With r2SCAN+rVV10, we obtain for a film of tetragonal CuInSe2(101) on tetragonal CuAlSe2(101) a work of separation of 1.22 J/m², a shortest distance across of 2.38 Å and an interface dipole of -0.19 eV.
Calculations on a film of hexagonal Mg(0001) on orthorhombic Ta3S2(010) with r2SCAN+rVV10 yield a work of separation of 0.64 J/m², a shortest distance across of 2.43 Å and a contact potential of -1.09 eV.
With r2SCAN+rVV10, we obtain for a film of tetragonal AlInP2(100) [zincblende (110)] on tetragonal InGaAs2(100) [zincblende (110)], coincidence cell 2 a work of separation of 1.83 J/m², a shortest distance across of 2.39 Å and an interface dipole of -0.01 eV.
Calculations on a film of monoclinic La2SiO5(10-1) on tetragonal BaO2(001) with r2SCAN+rVV10 yield a work of separation of 0.60 J/m², a shortest distance across of 2.51 Å and an interface dipole of 0.64 eV.
With r2SCAN+rVV10, we obtain for a film of orthorhombic Rb2PtS2(001) on triclinic HfZrO4(001) [baddeleyite (001)] a work of separation of 0.38 J/m², a shortest distance across of 2.86 Å and an interface dipole of -1.60 eV.
Calculations on a film of fcc Cu(111) on orthorhombic GeS(100) with r2SCAN+rVV10 (remark: this method failed a lab check: work of separation) yield a work of separation of 1.11 J/m².
With r2SCAN+rVV10, we obtain for Os(0001)/Sc2Si2O7(111) (remark: this method failed a lab check: a work of adhesion's change between two substrates) a work of separation of 1.43 J/m², a work of adhesion (at most twice the metal's surface energy) of 1.43 J/m² and a contact angle of 127 degrees.
With r2SCAN+rVV10, we obtain for Ir(001) on TaN(10−11) (ε-TaN structure) (remark: this method failed its lab check) a work of separation of 4.42 J/m², a work of adhesion (at most twice the metal's surface energy) of 4.42 J/m² and a contact angle of 76 degrees.
Calculations on Pnma SrGd2O4(100) on I41/amd HfSiO4(100) with r2SCAN+rVV10 yield a work of separation of 1.14 J/m², a shortest distance across of 2.10 Å and an interface dipole of -3.02 eV.
Calculations on Fm-3m SnF3(100) on Fm-3m CsF(100) with r2SCAN+rVV10 yield a work of separation of 0.58 J/m², a shortest distance across of 2.10 Å and an interface dipole of 3.65 eV.
Calculations on a film of orthorhombic Ca2Ge(100) on anti-K2NiF4-type Ca4Bi2O(001) with r2SCAN+rVV10 yield a work of separation of 1.05 J/m², a shortest distance across of 2.99 Å and an interface dipole of -1.49 eV.
With r2SCAN+rVV10, we obtain for a film of body-centered cubic W(110) on orthorhombic BaB2Se6(001) (remark: this method failed a lab check: work of separation) a work of separation of 2.30 J/m².
With r2SCAN+rVV10, we obtain for Fm-3m PbS(100) on P63mc InN(11-20) a work of separation of 1.64 J/m², a shortest distance across of 2.38 Å and an interface dipole of -0.18 eV.
With r2SCAN+rVV10, we obtain for a film of cubic SrHg(100) on orthorhombic ZnSb(100) (remark: this method failed a lab check: work of separation) a work of separation of 1.38 J/m².
With r2SCAN+rVV10, we obtain for a film of cubic YPt3(111) on bct In(101) a work of separation of 2.60 J/m², a shortest distance across of 2.72 Å and a contact potential of 0.42 eV.
With r2SCAN+rVV10, we obtain for a film of orthorhombic K2S3(110) on hexagonal MnTe(0001) a work of separation of 0.54 J/m², a shortest distance across of 2.49 Å and an interface dipole of -2.30 eV.